InGa2N3 [Cc, no. 9] / r²SCAN / shear modulus 88.1 GPa / Young's modulus 226 GPa / Poisson ratio 0.28 / density 6.49 g/cm³ / hydrostatic bulk modulus 174 GPa / universal anisotropy index 1.1
WRhIr2 [Ama2, no. 40] / r²SCAN / shear modulus 189 GPa / Young's modulus 482 GPa / Poisson ratio 0.28 / density 19.5 g/cm³ / hydrostatic bulk modulus 359 GPa / universal anisotropy index 0.08
Ti2PtCu2AuZn2 [P-4m2, no. 115] / r²SCAN / shear modulus 32.5 GPa / Young's modulus 91.3 GPa / Poisson ratio 0.41 / density 10.7 g/cm³ / hydrostatic bulk modulus 160 GPa / universal anisotropy index 9.7
La2MgZn3Al4 [P-4m2] / r²SCAN / shear modulus 47.3 GPa / Young's modulus 116 GPa / Poisson ratio 0.23 / density 4.84 g/cm³ / hydrostatic bulk modulus 70.6 GPa / universal anisotropy index 0.58
BaCo2(AsO4)2 [R-3, no. 148] / r2SCAN+U / shear modulus 41.0 GPa / Young's modulus 102 GPa / Poisson ratio 0.24 / density 5.19 g/cm³ / hydrostatic bulk modulus 54.4 GPa / universal anisotropy index 1.3
LaRuCuGa2 [P4/nmm, no. 129] / r²SCAN / shear modulus 33.1 GPa / Young's modulus 88.8 GPa / Poisson ratio 0.34 / density 7.87 g/cm³ / hydrostatic bulk modulus 93.3 GPa / universal anisotropy index 0.23
SrSi(AsO4)2 [C2/m, no. 12] / r²SCAN / shear modulus 58.6 GPa / Young's modulus 141 GPa / Poisson ratio 0.21 / density 4.34 g/cm³ / hydrostatic bulk modulus 70.3 GPa / universal anisotropy index 0.87
Sr3Ga2NbO9 [P-3m1] / r²SCAN / shear modulus 88.9 GPa / Young's modulus 227 GPa / Poisson ratio 0.28 / density 5.81 g/cm³ / hydrostatic bulk modulus 171 GPa / universal anisotropy index 0.00
TaV5S2 [Immm, no. 71] / r²SCAN / shear modulus 88.3 GPa / Young's modulus 225 GPa / Poisson ratio 0.27 / density 7.51 g/cm³ / hydrostatic bulk modulus 162 GPa / universal anisotropy index 0.22
InSnSe3 [P-31m] / r2SCAN+rVV10 / shear modulus 12.0 GPa / Young's modulus 31.7 GPa / Poisson ratio 0.32 / density 5.62 g/cm³ / hydrostatic bulk modulus 24.6 GPa / universal anisotropy index 11
SrGe4O9 [P321, no. 150] / r²SCAN / shear modulus 43.6 GPa / Young's modulus 114 GPa / Poisson ratio 0.31 / density 4.87 g/cm³ / hydrostatic bulk modulus 98.6 GPa / universal anisotropy index 0.30
Ba6AgN2 [C2/m, no. 12] / r2SCAN+rVV10 / shear modulus 6.4 GPa / Young's modulus 16.3 GPa / Poisson ratio 0.27 / density 4.25 g/cm³ / hydrostatic bulk modulus 8.9 GPa / universal anisotropy index 3.4
Sr3IrIn [Pmmn, no. 59] / r²SCAN / shear modulus 9.8 GPa / Young's modulus 25.6 GPa / Poisson ratio 0.31 / density 5.30 g/cm³ / hydrostatic bulk modulus 20.8 GPa / universal anisotropy index 3.0
C2H3CuN4S [P2_1/c, no. 14] / r2SCAN+rVV10 / shear modulus 15.1 GPa / Young's modulus 38.5 GPa / Poisson ratio 0.28 / density 2.56 g/cm³ / hydrostatic bulk modulus 24.0 GPa / universal anisotropy index 1.8
HgV2(P2O7)2 [P-1] / r2SCAN+U / shear modulus 38.6 GPa / Young's modulus 97.6 GPa / Poisson ratio 0.26 / density 4.14 g/cm³ / hydrostatic bulk modulus 53.6 GPa / universal anisotropy index 3.4
Cr4RuRh [F-43m] / r²SCAN / shear modulus 129 GPa / Young's modulus 332 GPa / Poisson ratio 0.29 / density 9.40 g/cm³ / hydrostatic bulk modulus 258 GPa / universal anisotropy index 0.12